When NbZr2Ru4Ge2Si2 in Immm is calculated with r2SCAN, the average DOS within approximately ±0.4 eV of the Fermi level is 0.517 states/eV per atom.
We ran HSE12 on Nb2W3 in R-3m and found that its computed E_gap is 0.00 eV.